formula & symmetry & theory & GaAl₅As₄Sb₂–GaAl₅P₄Sb₂ mixing energy (P3m1 endmembers as reference) [meV atom⁻¹] \\
\hline
Ga2Al10AsP7Sb4 & Cm & optPBE-vdW & 3.178 \\